{"formula": "free-standing (100) slab of polar orthorhombic (Pca21) ZrO2 with 6 cation layers", "case": "polarization along c, 1×2 supercell of 51 Å², unpassivated, 1 Zn on Zr sites plus 1 V_O, dopants in the central layers", "xc": "PBEsol on r²SCAN+rVV10 geometries", "remark": "not checked against measurements; the doped film is only metastable; includes a rearrangement of a face", "dissolution energy of wurtzite ZnO in the host, releasing monoclinic ZrO2 [eV per Zn]": 1.546, "absolute change on doping in the vacuum-level difference between the two faces [eV]": 0.15}